compound & space group & method & remark & result & observed \\
\hline
Sb$_{2}$Br$_{9}$ & P$\bar{3}$m1, No. 164 & r2SCAN+rVV10 & elastically unstable & elastic constant (C11) 22.8 GPa; elastic constant (C12) 11.8 GPa; elastic constant (C13) 5.0 GPa; elastic constant (C33) 13.0 GPa; elastic constant (C44) -4.5 GPa; elastic constant (C14) -5.6 GPa & - \\
Ag2IF·H2O & P21 & r2SCAN+rVV10 & - & elastic constant (C44) 8.1 GPa; elastic constant (C55) 13.3 GPa; elastic constant (C66) 11.3 GPa; elastic constant (C15) -3.7 GPa; elastic constant (C25) 1.3 GPa; elastic constant (C35) -6.7 GPa & - \\
Mg2FeTaO6 & P21/m & r2SCAN+U & - & elastic constant (C44) 84.6 GPa; elastic constant (C55) 83.1 GPa; elastic constant (C66) 92.1 GPa; elastic constant (C15) 1.7 GPa; elastic constant (C25) 0.8 GPa; elastic constant (C35) 4.7 GPa & - \\
C6H9ClN2O6S & P21 & r2SCAN+rVV10 & - & elastic constant (C11) 34.1 GPa; elastic constant (C12) 15.0 GPa; elastic constant (C13) 13.4 GPa; elastic constant (C22) 40.2 GPa; elastic constant (C23) 16.6 GPa; elastic constant (C33) 40.6 GPa & - \\
La$_{2}$Ga$_{3}$Sn$_{3}$ & Pmmm, No. 47 & r2SCAN & - & elastic constant (C11) 97.8 GPa; elastic constant (C12) 41.6 GPa; elastic constant (C13) 39.5 GPa; elastic constant (C22) 94.0 GPa; elastic constant (C23) 51.9 GPa; elastic constant (C33) 78.0 GPa & - \\
La3MnGaSe7 & P63 & r2SCAN+rVV10 & - & elastic constant (C11) 93.2 GPa; elastic constant (C12) 30.0 GPa; elastic constant (C13) 44.9 GPa; elastic constant (C33) 61.9 GPa; elastic constant (C44) 32.5 GPa & - \\
SrZrF$_{6}$ (strontium hexafluorozirconate) & Fm$\bar{3}$m, No. 225 & r2SCAN & - & elastic constant (C11) 137 GPa; elastic constant (C12) 8.5 GPa; elastic constant (C44) 5.4 GPa & - \\
Sr$_{2}$ZnFeO$_{6}$ & Fm$\bar{3}$m, No. 225 & r2SCAN+U & - & elastic constant (C11) 221 GPa; elastic constant (C12) 96.6 GPa; elastic constant (C44) 71.9 GPa & - \\
Ta$_{5}$NiRu$_{6}$ & Immm, No. 71 & r2SCAN & - & elastic constant (C44) 111 GPa; elastic constant (C55) 111 GPa; elastic constant (C66) 105 GPa & - \\
BaCaSb$_{4}$ & Pm, No. 6 & r2SCAN+rVV10 & - & elastic constant (C44) 24.3 GPa; elastic constant (C55) 17.2 GPa; elastic constant (C66) 30.6 GPa; elastic constant (C15) 6.6 GPa; elastic constant (C25) -5.6 GPa; elastic constant (C35) 5.4 GPa & - \\
SrAg$_{2}$VS$_{4}$ & I222, No. 23 & r2SCAN & - & elastic constant (C44) 16.2 GPa; elastic constant (C55) 13.7 GPa; elastic constant (C66) 18.6 GPa & - \\
La$_{2}$CoRuO$_{6}$ & P2$_{1}$/c, No. 14 & r2SCAN+U & - & elastic constant (C46) -4.1 GPa & - \\
Hf$_{4}$Mn$_{2}$In$_{5}$ & P2/m, No. 10 & r2SCAN & - & elastic constant (C44) 72.2 GPa; elastic constant (C55) 44.8 GPa; elastic constant (C66) 71.9 GPa; elastic constant (C15) -19.4 GPa; elastic constant (C25) -1.5 GPa; elastic constant (C35) 6.2 GPa & - \\
Ag$_{2}$MnF$_{6}$ & P$\bar{3}$, No. 147 & r2SCAN+U & - & elastic constant (C15) 11.3 GPa & - \\
NbS2BrCl & P-1 & r2SCAN+rVV10 & - & elastic constant (C11) 112 GPa; elastic constant (C12) 23.1 GPa; elastic constant (C13) 8.2 GPa; elastic constant (C22) 89.6 GPa; elastic constant (C23) 7.9 GPa; elastic constant (C33) 30.1 GPa & - \\
rock-salt rubidium bromide & Fm$\bar{3}$m, No. 225 & r2SCAN+rVV10 & - & elastic constant (C11) 40.4 GPa; elastic constant (C12) 3.5 GPa; elastic constant (C44) 3.6 GPa & C11 = 31.55 GPa (single crystal, 300 K), C12 = 4.8 GPa (NaCl type, single crystal, 298 K), C44 = 3.84 GPa (NaCl type, single crystal, 298 K) \\
TiSnSe$_{4}$ & P2/m, No. 10 & r2SCAN+rVV10 & - & elastic constant (C46) -0.5 GPa & - \\
Mn2Fe4Ge2C & Fmmm & r2SCAN & - & elastic constant (C44) 22.2 GPa; elastic constant (C55) 47.9 GPa & - \\
Pr$_{2}$O$_{2}$Te (praseodymium oxytelluride) & I4/mmm, No. 139 & r2SCAN & - & elastic constant (C11) 167 GPa; elastic constant (C12) 41.6 GPa; elastic constant (C13) 40.7 GPa; elastic constant (C33) 115 GPa; elastic constant (C44) 21.8 GPa; elastic constant (C66) 52.6 GPa & - \\
La$_{4}$CBiSb & Cmcm, No. 63 & r2SCAN+rVV10 & - & elastic constant (C44) 15.2 GPa; elastic constant (C55) 40.1 GPa; elastic constant (C66) 16.9 GPa & - \\
A15 Nb$_{3}$Si & - & r2SCAN & - & elastic constant (C11) 302 GPa; elastic constant (C12) 127 GPa; elastic constant (C44) 71.1 GPa & - \\
Mg$_{3}$GaBi$_{2}$ & C2/m, No. 12 & r2SCAN+rVV10 & - & elastic constant (C11) 65.7 GPa; elastic constant (C12) 38.9 GPa; elastic constant (C13) 28.8 GPa; elastic constant (C22) 62.3 GPa; elastic constant (C23) 34.8 GPa; elastic constant (C33) 78.5 GPa & - \\
HfTi5N5 & C2/m & r2SCAN & - & elastic constant (C11) 430 GPa; elastic constant (C12) 164 GPa; elastic constant (C13) 131 GPa; elastic constant (C22) 456 GPa; elastic constant (C23) 153 GPa; elastic constant (C33) 450 GPa & - \\
AgSn$_{3}$Se$_{6}$ & R3, No. 146 & r2SCAN+rVV10 & - & elastic constant (C11) 95.6 GPa; elastic constant (C12) 48.6 GPa; elastic constant (C13) 29.9 GPa; elastic constant (C33) 59.0 GPa; elastic constant (C44) 12.7 GPa; elastic constant (C14) -0.8 GPa & - \\